Computed values

We ran r²SCAN on Ag substituting for Mg in CaMgIn [I4/mmm] (1 in 10) and found that its density of states N(E) averaged over approximately E$_{F}$ ± 0.4 eV is 0.573 states/eV per atom.